DFT results

r2SCAN with a full core hole predicts that an O atom (of a hydroxyl; neighbours Zn at 2.02 Å (which has 4 O), In at 2.15 Å (6 O), In at 2.46 Å (6 O); H at 0.969 Å; 0.97 Å from the defect) at interstitial H (charge +1; as a hydroxyl; nearest metals Zn at 2.4 Å, In at 2.6 Å, In at 2.7 Å, In at 2.8 Å and In at 2.8 Å) in amorphous InGaZnO4 generated with a cooling rate of 3 K/ps (remark: such values missed their lab check; a learned potential made the glass) has an E_onset(with defect) − E_onset(without defect) for the same atom's O K-edge absorption of 1.94 eV and a shift in the center of gravity of the O K-edge absorption relative to the same atom without the defect of 1.19 eV.
LAK with a full core hole on r2SCAN geometries gives an O atom (of a hydroxyl; neighbours In at 2.26 Å (which has 5 O), In at 2.26 Å (6 O), In at 2.30 Å (5 O); H at 1.020 Å; 1.02 Å from the defect) at interstitial H (charge +1; as a hydroxyl; nearest metals In at 2.6 Å, In at 2.6 Å, In at 2.6 Å, In at 2.8 Å and Zn at 2.8 Å) in amorphous InZnO_x (In/Zn = 5/1) (remark: such values missed their lab check; a learned potential made the glass; includes a lasting rearrangement of the glass) an E_onset(with defect) − E_onset(without defect) for the same atom's O K-edge absorption of 1.85 eV and a shift in the center of gravity of the O K-edge absorption relative to the same atom without the defect of 1.23 eV.
LAK with a full core hole on r2SCAN geometries gives an O atom (of a hydroxyl; neighbours Ga at 1.92 Å (which has 4 O), Ga at 2.17 Å (5 O), In at 2.37 Å (6 O); H at 0.994 Å; 0.99 Å from the defect) at interstitial H (charge +1; as a hydroxyl; nearest metals Ga at 2.2 Å, Ga at 2.5 Å, In at 2.7 Å, In at 2.8 Å and Ga at 2.8 Å) in amorphous InGaO_x (In/Ga = 2/1) (remark: such values missed their lab check; a learned potential made the glass) an E_onset(with defect) − E_onset(without defect) for the same atom's O K-edge absorption of 1.80 eV and a shift in the center of gravity of the O K-edge absorption relative to the same atom without the defect of 0.80 eV.
r2SCAN with half a core hole gives an O atom (neighbours Ga at 1.91 Å (which has 4 O), Ga at 1.97 Å (4 O), Ga at 2.09 Å (5 O), Zn at 2.25 Å (4 O); 2.0 Å from the defect) at an O vacancy (charge +2; the missing O was bonded to 2 Ga and 1 Zn; nearest metals Zn at 1.9 Å, Ga at 1.9 Å, Ga at 3.0 Å, Zn at 3.3 Å and Ga at 3.5 Å) in amorphous GaZnO_x (Ga/Zn = 2/1) (remark: such values missed their lab check; a learned potential made the glass) an E_onset(with defect) − E_onset(without defect) for the same atom's O K-edge absorption of -0.92 eV and a shift in the center of gravity of the O K-edge absorption relative to the same atom without the defect of -0.75 eV.
r2SCAN with half a core hole predicts that an O atom (neighbours Ga at 1.93 Å (which has 4 O), In at 2.18 Å (6 O), In at 2.26 Å (4 O), In at 2.27 Å (6 O); 2.56 Å from the defect) at an O vacancy (charge 0; the missing O was bonded to 2 In and 1 Ga; nearest metals In at 1.5 Å, In at 1.8 Å, Ga at 2.2 Å, In at 3.6 Å and Ga at 3.7 Å) in amorphous mixed oxide of indium, gallium and zinc in the atomic proportions 3:2:1 (remark: such values missed their lab check; a learned potential made the glass; the structure isn't a minimum in HSE06) has an E_onset(with defect) − E_onset(without defect) for the same atom's O K-edge absorption of -0.81 eV and a shift in the center of gravity of the O K-edge absorption relative to the same atom without the defect of -0.25 eV.
LAK with a full core hole on r2SCAN geometries gives the O atom (of those within 4 Å) whose 1s level changes most at an O vacancy (charge +2) in amorphous InGaO_x (In/Ga = 3/1) (remark: such values missed their lab check; a learned potential made the glass; some sites aren't minima in HSE06; some sites include a lasting rearrangement of the glass) a per-atom defect-induced shift of the O K-edge onset, averaged over the 6 O sites coordinated by 3 In of -0.48 eV, a ΔE_onset at the O K absorption edge (same atom, with defect minus without), mean over the 6 sites with 3 In + 1 Ga coordination of -0.02 eV, a per-atom defect-induced shift of the O K-edge onset, averaged over the 8 O sites coordinated by 4 In of -0.18 eV, a mean O K-edge XAS centroid shift over 35 sites, relative to the same atom in the defect-free structure of -0.11 eV, a first-moment (centroid) shift ΔE of the O K-edge absorption versus the same atom in the defect-free host, lowest of 35 sites of -0.67 eV and a change in centroid energy of an atom's O K-edge absorption on introducing the defect, highest of 35 sites of 0.49 eV.
r2SCAN with half a core hole gives an O atom (neighbours Ga at 1.83 Å (which has 4 O), Ga at 1.97 Å (5 O), In at 2.16 Å (5 O); 3.82 Å from the defect) at an O vacancy (charge 0; the missing O was bonded to 1 Ga and 2 Zn; nearest metals Zn at 1.5 Å, Ga at 1.7 Å, Zn at 1.9 Å, Ga at 3.2 Å and In at 3.6 Å) in amorphous mixed oxide of indium, gallium and zinc in the atomic proportions 1:4:1 (remark: such values missed their lab check; a learned potential made the glass; includes a lasting rearrangement of the glass) an E_onset(with defect) − E_onset(without defect) for the same atom's O K-edge absorption of -0.64 eV and a shift in the center of gravity of the O K-edge absorption relative to the same atom without the defect of -0.23 eV.
LAK with a full core hole on r2SCAN geometries gives an O atom (of a hydroxyl; neighbours Zn at 1.99 Å (which has 4 O), Zn at 2.01 Å (4 O), Zn at 2.04 Å (4 O); H at 0.971 Å; 0.97 Å from the defect) at interstitial H (charge +1; as a hydroxyl; nearest metals Zn at 2.5 Å, Zn at 2.5 Å, Zn at 2.6 Å, Ga at 3.1 Å and In at 3.6 Å) in amorphous mixed oxide of indium, gallium and zinc in the atomic proportions 1:3:6 (remark: such values missed their lab check; a learned potential made the glass; includes a lasting rearrangement of the glass) an E_onset(with defect) − E_onset(without defect) for the same atom's O K-edge absorption of 2.00 eV and a shift in the center of gravity of the O K-edge absorption relative to the same atom without the defect of 0.60 eV.